Simulation summary

gas-phase protonolysis TS for MoO2(NH2)Cl + NH3 → MoO2(NH2)2 + HCl, singlet PES | ωB97X-D3(BJ) | distance between the Mo and Cl atoms of the bond being broken 3.25 Å | Mo-Cl Mayer bond order (breaking bond) 0.21 | distance between the H and N atoms of the bond being broken 1.38 Å | H-N Mayer bond order (breaking bond) 0.31 | incipient Mo–N bond distance 2.05 Å | Mayer bond order of the incipient Mo···N bond 0.78
pre-reactive complex for the protonolysis reaction Mo(NH2)3Cl2 + NH3 → Mo(NH2)4Cl + HCl in the gas phase, spin doublet | ωB97X-D3(BJ) | length of the Mo–Cl bond that is cleaved in the reaction 2.36 Å | Mayer bond order of the Mo–Cl bond broken in the reaction 0.96 | length of the H–N bond that is cleaved in the reaction 1.01 Å | Mayer bond order of the H–N bond broken in the reaction 0.96 | Mo–N distance (bond formed in the reaction) 2.36 Å | Mayer bond index of the Mo-N bond that the reaction creates 0.38